DFT results

formula  symmetry  case  method  remark  result
chromium selenide (Cr2Se3)  P-31c, no. 163  Ni at the Cr position (Ni_Cr) (site 2 of 3), 1/16 substitution  PBEsol  doubtful: the average over energy may be far from the value at the Fermi level itself, and can even change the other way  spin polarization near the Fermi level 68.96 %
calcium chloride (CaCl2)  -  thin film exposing the (101) face, thickness ≈ 14 Å  r²SCAN  -  calculated minimum direct band gap 5.780 eV
La4SSe5  Immm, no. 71  neutral vacancy on the La sublattice (V_La) (next to 6 Se), cell size N_atoms = 30  mBJ  -  largest local magnetic moment (spin contribution) 0.112 μB
nickel silicide (NiSi)  Pmmn, no. 59  C at the Si position (C_Si), 1/16 substitution  r2SCAN+SOC  -  electronic DOS in a window of about ±0.4 eV centered on the Fermi energy 0.266 states/eV per atom
In5Al2Sb7  Cm  Ga substituting for In (site 1 of 5), 1 in 15  LDA  doubtful: it includes the strain energy of another functional's geometry  substitutional energy -0.07 eV
Ag5F4Br  I4/m, no. 87  -  BEEF-vdW  doubtful: it includes the strain energy of another functional's geometry  heat of formation -0.99 eV per atom
manganese gallium germanide (MnGaGe)  P4/nmm, no. 129  Pb at the Ge position (Pb_Ge), 25% Pb substitution  HSE06  -  electronic DOS in a window of about ±0.4 eV centered on the Fermi energy 0.270 states/eV per atom; spin polarization near the Fermi level -6.94 %; total magnetic moment per cell 15.26 μB; largest local magnetic moment (spin contribution) 4.071 μB
intermetallic MgAg2Cu (100) surface  I4/mmm, no. 139  8.0-Å-thick slab  HSE06  -  E_vac − E_F 3.96 eV
L12 TiAl3  Pm-3m  (111) surface, 4.6 Å film  r²SCAN  -  surface energy γ 1.37 J m⁻²
Ti5In  P-62m  (10-10) surface, 4.4 Å film  MACE-MPA-0 (machine-learned potential)  -  surface energy γ 1.84 J m⁻²
Ga5P3As2 (010) surface  Cm, no. 8  5.9-Å-thick slab  r2SCAN+D3(BJ)-ATM  -  ionisation energy 5.49 eV
intermetallic YZr2Ga  -  thin film exposing the (110) face, thickness ≈ 8 Å, indices referred to the ordered cell, Ta substituted for the outermost Zr  HSE06  -  E_vac − E_F 3.39 eV
chromium iron antimonide (CrFe3Sb4)  P-3m1, no. 164  (10-10) slab, 6.8-Å-thick slab  HSEsol  -  magnetization M 1.51 Bohr magnetons per atom
CsRbH2Cl4 (100) surface  I422, no. 97  10.7-Å-thick slab  HISS+SOC  doubtful: it includes the strain energy of another functional's geometry  surface energy γ 0.08 J m⁻²
lead tin oxide (PbSnO3)  R-3, no. 148  (11-20) slab, 5.5-Å-thick slab  PBEsol  -  E_vac − E_CBM 3.71 eV
avogadrite (KBF4)  Pnma, no. 62  (100) slab, 4.3-Å-thick slab  PBEsol  -  surface energy γ 0.13 J m⁻²